Calculated properties

optPBE-vdW run on LaCu7O12 (space group Im-3) finished: density of states N(E) averaged over approximately E_F ± 0.4 eV = 0.454 states/eV per atom
HSE06 run on Ti4CoBi2 (space group #15), neutral Bi vacancy (V_Bi), 28-atom cell finished: density of states N(E) averaged over approximately E_F ± 0.4 eV = 0.675 states/eV per atom
PBEsol run on Cu7Sn (space group Fm-3m) (remark: doubtful) finished: density of states N(E) averaged over approximately E_F ± 0.4 eV = 0.307 states/eV per atom
rVV10 run on PtTa2Se6 (space group #12) finished: density of states N(E) averaged over approximately E_F ± 0.4 eV = 0.188 states/eV per atom
PBEsol run on hcp Fe (space group P63/mmc), Si substituting for Fe, 1 in 36 (remark: doubtful) finished: density of states N(E) averaged over approximately E_F ± 0.4 eV = 1.217 states/eV per atom, degree of spin polarisation around E_F = 0.57 %, maximum atom-resolved spin moment = 0.909 Bohr magnetons
HSE06 run on Hf3Si2 (space group #127), Co substitutional on Si (Co_Si), 1 in 12 finished: density of states N(E) averaged over approximately E_F ± 0.4 eV = 0.528 states/eV per atom
HSE06 run on Mg2Pd8Zn (space group #65) finished: density of states N(E) averaged over approximately E_F ± 0.4 eV = 0.531 states/eV per atom
LDA run on delta-AuSn finished: density of states N(E) averaged over approximately E_F ± 0.4 eV = 0.333 states/eV per atom